Simulation summary

- amorphous HfO2 with 6.7 OH per nm², then modified (added HF: 6.7 per nm²), recoil ejection of H2O from the surface, kick along the outward normal to the group H2O as a whole, which has no covalent bonds to the surface and whose H is outermost, 1.19 nm² cell at 0 K: r2SCAN+rVV10 on r2SCAN geometries (remark: not checked against measurements; a learned potential made the glass) unrelaxed removal energy of neutral H2O (all atoms fixed) 1.16 eV
- Si(110), with one H on each top Si atom, then modified (added H: 1.6 per nm²), recoil ejection of H from the surface, kick along the outward normal to the H atom, which has 1 H-Si bond to the surface and is outermost, 1.25 nm² cell at 0 K: HSE06 on r2SCAN geometries (remark: the same calculation in r2SCAN missed its lab check on differences between elements' cohesive energies) energy to remove a neutral H atom to infinity without relaxation 3.63 eV
- initially bare α-quartz SiO2(0001), closed by siloxane bridges, then modified (added HCl: 0.7 per nm²), recoil ejection of SiCl from the surface, kick along the outward normal to the group SiCl as a whole, which has 3 Si-O bonds to the surface and whose Si lies 1.94 Å below the highest atom, 1.44 nm² cell at 0 K: r²SCAN (remark: not checked against measurements) unrelaxed removal energy of neutral SiCl (all atoms fixed) 15.63 eV